[TASK] substitutional Zn on an Si site near the amorphous SiO2/amorphous InGaZnO4 interface, 0.8 Å into the amorphous SiO2 from interface 2, at a site bonded to 4 O (remark: one site in one model; shallow levels aren't counted; includes a wider rearrangement of the stack): stable charge state at the a-InGaZnO4 VBM = 0.00 e, defect charge state with the Fermi level at the conduction band edge of amorphous InGaZnO4 = -2 e
[HSE] monoclinic hafnia, Cu–Ca defect pair (Cu_i–Ca_Hf), charge +2, spin 1/2, about C1 symmetry, nucleus: O with 3 Hf at 2.02 to 2.11 Å, 4.91 Å from the atom with the most spin: ¹⁷O principal hyperfine coupling constant (smallest in magnitude) = 0.39 MHz, intermediate-magnitude principal value of the ¹⁷O hyperfine tensor = 0.61 MHz, ¹⁷O HFC principal value A_ii (greatest in magnitude) = -10.0 MHz, core correction A_1c to the ¹⁷O Fermi-contact hyperfine coupling = 2.90 MHz